Computed values

At the r2SCAN+rVV10 with HSE06 band edges level, TiSb₂(110) on a tetragonal BaTiO₃(100) substrate (remark: this method failed a lab check: a barrier's change between two metals on one substrate) shows an electron barrier of 0.09 eV and a hole barrier of 3.20 eV. According to r2SCAN+rVV10 with HSE06 band edges, I41/a CaZnF4(001) on Fm-3m Xe(111) has a valence offset (film less substrate) of -2.44 eV and a conduction offset (film less substrate) of -1.59 eV. At the r2SCAN+rVV10 with HSE06 band edges level, AlInP₂(001) [zincblende (100)] deposited on MgGeP₂(001), fit 2 (remark: not checked against measurements) shows a valence offset (film less substrate) of 0.01 eV and a conduction offset (film less substrate) of 0.11 eV. At the r2SCAN level, BaGe on Ge(111) shows an interface energy of 0.23 J/m².